{"compound": "intermetallic CoSn", "space_group": "P6/mmm", "system": "1/3[2-1-10](01-10) slip, between atomic planes 1.51 Å apart", "method": "PBEsol on r2SCAN geometries", "remark": "not checked against measurements", "unstable stacking fault energy (relaxed only along the normal) [mJ/m²]": 1392}